When triclinic silica (space group P1, No. 1) is calculated with HSE06+D3(BJ), the calculated energy gap is 7.55 eV. When SiO2 (phase not stated) is measured, the band gap is 9.0 eV (indirect).

When SnSe2O6 (space group P21/c) is calculated with B3LYP, the calculated energy gap is 5.11 eV.

When orthorhombic Cs2Pd3Se4 (space group Fmmm, No. 69) is calculated with MS2, the calculated energy gap is 1.33 eV.

When β-Si3N4 (space group P63/m) is calculated with PBEsol+D3(BJ), the calculated energy gap is 4.03 eV. As measured, Si3N4 (γ, spinel, Fd-3m) has a band gap of 5.05 eV.

When CuPt-ordered In0.5Ga0.5As(11-20) (6.2 Å thick film) is calculated with PBE, the calculated energy gap is 0.36 eV. In experiments on In0.5Ga0.5As (alloy), the band gap is 0.8 eV (polycrystal, 100 K, direct, n = 5e16 to 2.5e18 cm-3, photoconductivity).

When a sheet of Mo2SeTe3 (space group Pm) (1 layer) is calculated with PBE+D3(BJ), the calculated energy gap is 0.00 eV.

When trigonal Mg2SnS3 (space group P-3m1, No. 164) is calculated with PBEsol, the calculated energy gap is 0.95 eV.

We ran HSE06@PBE on β-germanium nitride (space group P6_3/m, No. 176) and found that its calculated energy gap is 3.14 eV.